DFT results

| crystal | case | theory | remark | areal density of contacts from the film's Hf to the electrode's Si [per nm²] | shortest length of contacts from the film's Hf to the electrode's Si [Å] | mean length of contacts from the film's Hf to the electrode's Si [Å] |
|---|---|---|---|---|---|---|
| Pca2_1 Hf$_{0.5}$Zr$_{0.5}$O$_{2}$(001) ferroelectric capacitor with Si-terminated CoSi$_{2}$(001) electrodes under short-circuit boundary conditions | 8 cation planes thick, ordered alloy, fluorite-type CoSi2 strained to fit the film, abrupt single-domain model, polarization counted from cubic fluorite, with 1/2 O added for each outermost cation at its top interface, polarized toward the top interface, at the interface that the polarization points toward | r²SCAN+rVV10 | not checked against measurements; the electrode is strained by up to 5.1% | 15.1 | 3.06 | 3.19 |